Simulation summary

Tl3Tb2HoTe6 (C2/m) was studied in r2SCAN+rVV10, where its m_h* (⊥ ab plane) equals 0.16 mₑ, its a-axis hole effective mass equals 0.27 mₑ and its hole mass along the b-axis equals 0.27 mₑ. Rb₂Mg₃S₄ (Ibam, orthorhombic) was studied in r2SCAN+rVV10, where its hole effective mass along the c axis equals 1.0 mₑ, its a-axis hole effective mass equals 2.9 mₑ and its hole mass along the b-axis equals 3.8 mₑ. Within r2SCAN+U, NiCrO₄ (C2/m, monoclinic) is found to have a hole effective mass at 21° from the c axis of 4.2 mₑ, a hole mass along the b-axis of 5.0 mₑ and a hole mass 3° off [101] of 6.4 mₑ. Within r2SCAN+U, MnCrSb2O8 (Cmmm) is found to have a hole mass along the b-axis of 1.6 mₑ, a hole effective mass along the c axis of 4.0 mₑ and an a-axis hole effective mass of 28 mₑ. Within r2SCAN+rVV10, (NO₂)RuF₆ (Cmmm, orthorhombic) is found to have an a-axis hole effective mass of 23 mₑ. Within r2SCAN, Rb2Hf(PO4)2 (P-3) is found to have a hole effective mass in the ab plane of 13 mₑ and a hole effective mass along the c axis of 32 mₑ. Mn₂FeWO₆ (P1, triclinic) was studied in r2SCAN+U, where its hole effective mass at 31° from the b axis equals 19 mₑ and its effective mass of holes at 37° to the a-axis equals 38 mₑ. Within r2SCAN+rVV10, OsCl2F2 (Cmmm) is found to have a hole effective mass along the c axis of 0.57 mₑ, a hole mass along the b-axis of 3.3 mₑ and an a-axis hole effective mass of 30 mₑ.